[r2SCAN] Si2 Th1 Y1 (C2/c, No. 15), (22-1) surface: surface formation energy = 1.11 J m-2
[r2SCAN] lanthanum dicyanamide (Cmcm, No. 63), (001) surface: surface formation energy = 0.10 J m-2
[r²SCAN+rVV10] MoAs2Te2 (P3m1), (10-13) surface (remark: may be polar): surface formation energy = 0.77 J m-2
[r²SCAN+rVV10] Al1 Ga11 O18 (Cm, No. 8), (40-1) surface: surface formation energy = 1.35 J m-2
[r2SCAN] Ge3 Pd5 (C2/c, No. 15), (33-1) surface: surface formation energy = 1.06 J m-2
[r²SCAN+rVV10] In2 Mg1 N4 Sn1 (Pc, No. 7), (230) surface (remark: may be polar): surface formation energy = 1.82 J m-2
[r2SCAN] As2 Be1 Ga2 Te2 Zn1 (P2221, No. 17), (010) surface: surface formation energy = 0.60 J m-2
[r2SCAN] Ag1 Cu2 Hf3 (P4/nmm, No. 129), (001) surface: surface formation energy = 1.16 J m-2
[r²SCAN+rVV10] LiBaSb (P63/mmc), (10-13) surface (remark: perhaps lowered by a distortion): surface formation energy = 0.71 J m-2
[r²SCAN+rVV10] Na2CuVSe4 (C2), (001) surface: surface formation energy = 0.24 J m-2
[r2SCAN] GaVO4 (Cmcm), (111) surface: surface formation energy = 0.76 J m-2
[r2SCAN] Ge3 Ir5 (Pbam, No. 55), (031) surface: surface formation energy = 1.65 J m-2
[r2SCAN] Sc4SiTe3 (P2/c), (010) surface: surface formation energy = 0.63 J m-2
[r2SCAN] B-Ta2O5 (C2/c), (010) surface: surface formation energy = 1.17 J m-2
[r2SCAN] Al1 Ru7 Ti6 (R-3, No. 148), (3-1-21) surface: surface formation energy = 3.06 J m-2
[r²SCAN+U] Al1 Fe1 Li2 O4 (Pc, No. 7), (10-2) surface: surface formation energy = 1.42 J m-2
[r2SCAN] PtAs2 (Pa-3), (110) surface: surface formation energy = 1.52 J m-2
[r2SCAN] Al3 B1 C3 (R3c, No. 161), (11-20) surface: surface formation energy = 1.69 J m-2
[r2SCAN] Co1 Ge2 Sm1 (Cmcm, No. 63), (130) surface, without spin polarization: surface formation energy = 1.37 J m-2
[r2SCAN] GaAl3As4 (P-43m), (310) surface: surface formation energy = 1.05 J m-2
[r²SCAN+rVV10] CaHgCdF6 (P-6), (10-12) surface: surface formation energy = 0.85 J m-2
[r²SCAN+rVV10] GaAl3Sb4 (Pmn21), (100) surface: surface formation energy = 0.67 J m-2
[r2SCAN] B1 Cr3 O6 (Pnma, No. 62), (120) surface: surface formation energy = 1.86 J m-2
[r2SCAN] C16 Ru1 Si15 (P3m1, No. 156), (20-21) surface (remark: may be polar): surface formation energy = 2.92 J m-2
[r²SCAN+rVV10] Cs1 La1 O2 (R-3m, No. 166), (0001) surface: surface formation energy = 0.50 J m-2
[r2SCAN] ordered Ge0.25Si0.75O2 (Cc, No. 9), (010) surface: surface formation energy = 1.94 J m-2
[r2SCAN] MgSn2S3 (Pnma), (001) surface: surface formation energy = 0.16 J m-2
[r2SCAN] Al9 Co2 La1 (I41/amd, No. 141), (111) surface, without spin polarization: surface formation energy = 1.27 J m-2
[r2SCAN] NiGa3 (P-3m1), (0001) surface, no spin: surface formation energy = 1.23 J m-2
[r2SCAN] La1 N7 W2 Y2 (Cmc21, No. 36), (001) surface: surface formation energy = 1.35 J m-2
[r2SCAN] N5 Ti2 W3 (Cm, No. 8), (20-1) surface: surface formation energy = 2.66 J m-2
[r²SCAN+U+rVV10] Cr1 F6 Li1 (P-1, No. 2), (010) surface: surface formation energy = 0.16 J m-2